Calculated properties

## orthorhombic MoHf2ZrSi8 [C222, no. 21]
WC results
remark: doubtful: it includes the strain energy of another functional's geometry
enthalpy of formation: -0.58 eV atom⁻¹

## tetragonal AlGaCo2 [P4/mmm, no. 123], +2% biaxial strain in the (110) plane, other dimensions held
RPBE results
near-Fermi-level density of states (DOS, window half-width ≈ 0.2 eV): 0.591 states/eV per atom
average Fermi velocity: 2.397 10⁵ m/s
E(ε) − E(0): 11.33 meV per atom
mean in-plane stress σ_∥ (positive = tensile): 7.101 GPa

## CsAlMnO4 [Imm2]
r2SCAN results
total magnetic moment per atom: 0.43 μB per atom

## LiCaBi [F-43m]
MACE-MPA-0 (machine-learned potential) results
enthalpy of formation: -0.69 eV atom⁻¹